* amorphous multicomponent oxide with In, Ga and Zn cations in a mole ratio of 1:1:2, O atom (of a hydroxyl; neighbours Zn at 1.94 Å (which has 4 O), Zn at 2.14 Å (5 O), Zn at 2.16 Å (4 O); H at 0.967 Å; 0.97 Å from the defect) at interstitial H (charge +1; as a hydroxyl; nearest metals Zn at 2.5 Å, Zn at 2.6 Å, Zn at 2.6 Å, Zn at 2.9 Å and Zn at 3.0 Å), 1 eV broadening applied, energy calibrant: measured ZnO peak: r2SCAN with half a core hole (remark: not checked against measurements; a learned potential made the glass; includes a lasting rearrangement of the glass) O K-edge XAS peak cross-section (1st of 3 peaks) 1.50 Mb, peak absorption cross section at the oxygen K edge (2nd peak out of 3) 0.73 Mb, σ_peak (O K-edge XAS, peak 3 of 3) 0.70 Mb
* rhombohedral perovskite AlLaO3, calcium-fluorine pair (Ca_{La}–F_{O}), charge 0, atom: Ca with 1 F at 2.51 Å, 11 O at 2.52 to 2.87 Å and 2 Al at 3.15 Å, part of the defect: PBEsol ΔSCF on r2SCAN geometries (remark: such values missed their lab check, which had only other elements) Ca 2p core-level binding energy shift relative to substitutional Ca on the La site in charge state -1 0.26 eV
* a shorted capacitor of polar (Pca21) Hf0.5Zr0.5O2 (001) between RuAl(110) electrodes, 8 cation planes thick, ordered alloy, CsCl-type RuAl strained to fit the film, abrupt single-domain model, polarization counted from cubic fluorite, with 1/2 O added and 1/2 H added for each outermost cation at its top interface, polarized toward the top interface: TASK on r2SCAN+rVV10 geometries (remark: not checked against measurements) internal electric field along the film normal (positive along the polarization) 1.1 MV/cm
* N substituting for O near the SiO2/GaN interfaces on both polar faces, interface 1 between GaN (Ga face, (0001)) and amorphous SiO2, 2.3 Å into the SiO2, 2 Si nearest neighbours: HISS (remark: one site in one model; shallow levels aren't counted) thermodynamically stable charge state for EF at the GaN valence band maximum 1 e, equilibrium charge state with EF at the conduction band edge of GaN -1 e
* polar orthorhombic (Pca21) HfO2 with Y on 6.25% of the cation sites and compensating vacancies on 1.56% of the O sites, clamped to the polar phase's (111) plane at -1% biaxial strain, in its own lowest orientation, one quasi-random Hf30Y2O63 cell: LDA (remark: not checked against measurements) shortest cell edge in the pseudocubic setting 4.985 Å, bpc (apc ≤ bpc ≤ cpc) 5.010 Å, long-axis lattice parameter of the pseudocubic cell 5.168 Å
* PtH(CH3)(cod)(g) + AlH3(g) → PtH2(cod)(g) + AlH2(CH3)(g), cod: 1,5-cyclooctadiene: transition-state theory with Eckart tunneling on PW6B95-D3(BJ)//ωB97X-D3(BJ) (remark: not checked against measurements; in ωB97M-V at 300 °C it's limited by collisions, so only an upper bound; one step's saddle wasn't found in DFT; overstated, as the saddle lies below the reactants) log10(k∞/cm³ molecule⁻¹ s⁻¹) at 100 °C -9.4, log10(k∞/cm³ molecule⁻¹ s⁻¹) at 200 °C -9.3, log10(k∞/cm³ molecule⁻¹ s⁻¹) at 300 °C -9.4, log10(k∞/cm³ molecule⁻¹ s⁻¹) at 400 °C -9.6
* 3C-SiC (space group F-43m), vanadium on the silicon site, minimum-energy configuration at every charge state: HSE (remark: not checked against measurements) donor level (+/0) above Ev 1.18 eV, pressure coefficient of the (+1/0) charge transition level with respect to the valence band edge 12 meV/GPa, d(EC − ET)/dp, +1/0 level -15 meV/GPa
* MgZnO2 (Pmc21) with 6.25% of the Mg sites occupied by Ta (1.3×10²¹ cm⁻³), ordered alloy, periodic array of neutral dopants, at the undoped r2SCAN lattice, site symmetry 1, no spin-orbit coupling: HSE06 on r2SCAN geometries (remark: not checked against measurements; another form is close in energy, and other methods may prefer it) shift of the valence band maximum on doping, referenced to the host atomic cores -0.060 eV, spectral weight retained by the valence band edge 82 %, Ta character of the VBM 0.5 %, CBM shift upon doping, with host-core alignment 0.309 eV, band-unfolding weight of the CBM state 59 %, Ta-projected weight of the conduction-band edge 26 %
* reaction Ir(MeCp)(cod)* → Ir(cyclo[CCH2CH2CHCHCH2CH2CH])(MeCp)* + H* on Ir(211) precovered with 7.7 NH per nm², 1.82 nm² cell, cod: 1,5-cyclooctadiene: rev-vdW-DF2 (remark: this method missed its lab check on clean surfaces' barriers; DFT didn't follow the whole path) reaction barrier measured from the adsorbed reactant 0.88 eV
* NbAs (space group I41md), free-standing 0.69 nm thick (100) film, 4 atomic layers, with 2.4 O atoms/nm² adsorbed in an ordered layer on the top face, 300 K, current along [010]: r²SCAN (remark: not checked against measurements; a slightly lower magnetic state may exist) width-normalized ballistic conductance 2.27 G₀/nm, area-normalized ballistic conductance 0.254 ×10¹⁵ S/m², ratio of ballistic conductance per cross-sectional area to that of the bulk 5.04, ratio of electrical conductivity to that of the bulk for a common constant relaxation time 1.97
* clean (0001)-oriented α-Al2O3 surface, C atom (in C6H18N3Zr; bonded to 3 H and N; C-N 1.47 Å; one of 5 alike) of reacted ZrCp(NMe2)3 (split into C6H18N3Zr (on Al and O) and C5H5 (on Al)), at a coverage of 0.73/nm²: PBEsol ΔSCF on r2SCAN+rVV10 geometries (remark: not checked against measurements; other products may be lower) carbon 1s binding energy minus that of carbon bonded to 3 hydrogen atoms and one nitrogen atom in gaseous ZrCp(NMe2)3 0.05 eV
* Rh(100) with adsorbed C2H2: detailed balance with unit sticking on optB88-vdW//rev-vdW-DF2 (remark: the same calculation in rev-vdW-DF2 missed its lab check on binding energies) log10 of the desorption rate constant in s⁻¹ at 200 °C -16.8, log10 of the desorption rate constant in s⁻¹ at 300 °C -10.9, log10 of the desorption rate constant in s⁻¹ at 400 °C -6.8